compound	symmetry	method	result
KRb₃SeSO₆	P3m1	DFT-PBEsol	mean high-frequency relative permittivity 2.626; n_avg (long-wavelength limit, mean over directions) 1.621; birefringence (ne − no) -0.040
In2S2Te	I41md	DFT-PBEsol	ΔHf -0.5 eV/atom